Cd$_{2}$Zn$_{4}$SeS$_{5}$ (P1) by DFT-r2SCAN => atomic volume 21.9 A^3/atom